Formula  Space group  System  Functional  Smallest principal hole effective mass (HSE06) [m₀]  Assured hole density-of-states effective mass (HSE06) [m₀]  N_v*K* for holes (HSE06)  Assured valence-band Fermi surface complexity factor N_v*K* from HSE06  Smallest HSE06 direct gap between the top two valence bands near the band edge [eV]
Cd₃Sr₅Sb₃F₇  P4/nmm  carriers: holes  HSE06  0.24  0.80  3.2  3.2  0.00